First-principles data

According to TASK, H_i point defect near the interface of a-La2O3 on a-SiO2 (z = 1.6 Å into a-La2O3 (z = 0 at interface 1), bonding neighbors: q = +1, 1 La + 1 O, and q = -1, 3 La) (remark: one site in one model; not converged with the cell's size; its depth differs with its charge; the same calculation in HSE06 missed its lab check) has a +1/-1 trap level above the valence band edge of amorphous La2O3 of 2.81 eV.